Computed values

O4TiW (space group No. 14) by r2SCAN+rVV10 → plasma frequency along the a axis 1.06 eV, ω_p (E ∥ b) 1.54 eV, plasma frequency along the c axis 1.65 eV, plasma frequency maximized over polarization directions 1.67 eV
AgAlCuSe4Zn (space group No. 82) by r2SCAN+rVV10 → net magnetization 0.00 μ_B/atom